Computed values

With r²SCAN, we obtain for In₄AlAs₅ [I4̄m2] an energy of formation of -0.43 eV per atom.
With LDA, we obtain for InB₂As₂Sb [Imm2] (remark: doubtful: it includes the strain energy of another functional's geometry) an energy of formation of 0.21 eV per atom.